With r²SCAN+SOC, we obtain for LaRuSn3 (space group I4mm) a N(E) within ~0.2 eV of E_F of 0.407 states/eV per atom. Calculations on a neutral Cs vacancy in Cs2IrClBr5 (space group I4mm) (36-atom cell) with DFT-LDA yield a N(E) within ~0.4 eV of E_F of 0.869 states/eV per atom, a spin polarization near the Fermi level of -23.46 %, a total magnetic moment per cell of 4.842 μB and a max. atomic spin moment m_s of 0.616 μB. Calculations on Ag2BeS4Si (space group I-4) with vdW-DF3-opt2 yield a calculated largest energy gap near the Fermi level of 2.091 eV and a calculated E_LUMO − E_HOMO of 2.091 eV. Calculations on S replacing N (site 2 of 2) in CHf8N4 (space group R-3m) (1 out of 8) with HSE06 hybrid DFT yield an energy of substitution of 1.99 eV. With MS-B86bl, we obtain for Au4InSb2Sn (space group I4/mmm) (remark: doubtful) a N(E) within ~0.2 eV of E_F of 0.499 states/eV per atom. Calculations on a neutral Ru vacancy in a sheet of Ag2Br6Ru (36-site supercell) with HSE12s (remark: doubtful) yield an ionization potential of 6.87 eV. Calculations on Hf2Ir6Sc3Zr (space group Cmmm) with r2SCAN meta-GGA yield a Zr–neighbour distance averaged over the 14 closest atoms of 3.001 Å. With HSE06+D3(BJ), we obtain for Mg replacing Zr in zirconium trisulphide (space group P21/m) (1 out of 8) (remark: doubtful: the cell isn't fully relaxed) an energy of substitution of 4.55 eV. With DFT (PBEsol), we obtain for CsEuS2 (space group R-3m) a volume of 29.4 Å3/atom. Calculations on Ru2Y3Zn(110) surface (space group P4/mmm) (4.8 Å thick film) with HSE06 hybrid DFT yield a calculated electronic band gap of 0.00 eV. Calculations on As substituting for Zn (site 1 of 8) in ZnS (space group P3m1) (1 in 24) with M06-SX yield a calculated largest energy gap near the Fermi level of 1.398 eV, a total magnetic moment per cell of 1 μB and a max. atomic spin moment m_s of 0.337 μB. Measurements on undoped ZnS (phase not stated) find a band gap of 3.68 eV (300 K). With DFT (PBEsol), we obtain for P replacing Se (site 3 of 8) in HgSe8Zn7 (space group Pm) (1 out of 16) a calculated largest energy gap near the Fermi level of 0.697 eV and a calculated E_LUMO − E_HOMO of 0.000 eV. Calculations on AuGa2MgSrZn (space group C2/m) with r2SCAN meta-GGA yield a N(E) within ~0.4 eV of E_F of 0.333 states/eV per atom and a formation energy referenced to the P-3m1 phases of SrMgZn2Ga2 and SrMgAu2Ga2 of 0.040 meV atom⁻¹. With r2SCAN meta-GGA, we obtain for Sn4HfZr3S12 (space group Pm) a formation energy per atom of -1.30 eV/atom. With DFT (PBEsol), we obtain for antifluorite dimagnesium germanide(111) surface (14.7 Å thick film) an ionization potential of 3.30 eV. With HSE06 hybrid DFT, we obtain for BFeNi (space group Pnma) a N(E) within ~0.4 eV of E_F of 0.183 states/eV per atom, a spin polarization near the Fermi level of -18.69 % and a max. atomic spin moment m_s of 3.024 μB. With DFT (PBEsol), we obtain for L21 Co2MnSi a N(E) within ~0.4 eV of E_F of 0.386 states/eV per atom, a spin polarization near the Fermi level of 58.91 % and a max. atomic spin moment m_s of 2.935 μB. In the lab, Co2MnSi (Fm-3m) shows an ordered moment of 3.6 μB (L21, for Mn). Calculations on a neutral S vacancy in MoSTe (space group P-6m2) (54-site supercell) with MS-B86bl yield a calculated E_LUMO − E_HOMO of 0.000 eV. With DFT (PBEsol), we obtain for BFeY(100) surface (space group P4/nmm) (7.0 Å thick film) a N(E) within ~0.2 eV of E_F of 0.944 states/eV per atom, a spin polarization near the Fermi level of -23.85 % and a max. atomic spin moment m_s of 0.457 μB. With HSE06 hybrid DFT, we obtain for As2PdZr(100) surface (space group P4/nmm) (7.7 Å thick film) a N(E) within ~0.2 eV of E_F of 0.419 states/eV per atom. Calculations on a neutral O vacancy (next to 1 Ga and 2 Si) in CuGaO6Si2 (space group R3) (vs. pure elements, 40 atoms/cell) with DFT (PBEsol) yield an E_f of 4.53 eV. Calculations on AuOY(100) surface (space group P4/nmm) (3.8 Å thick film) with r2SCAN meta-GGA yield a mean nearest-neighbor separation of 2.470 Å, a geometric slab thickness excluding atomic radii of 3.046 Å and a minimum atomic pair distance r_min of 2.181 Å. With DFT (PBEsol), we obtain for Li replacing Zn in PbS4Zn3 (space group P-43m) (1 out of 12) a calculated largest energy gap near the Fermi level of 0.862 eV and a calculated E_LUMO − E_HOMO of 0.000 eV. Calculations on a neutral Mg antisite on the Al site in Al2Ga2Mg (space group I4/mmm) (vs. pure elements, 45 atoms/cell) with r²SCAN+SOC (remark: doubtful: it includes the strain energy of another functional's geometry) yield an E_f of -0.16 eV.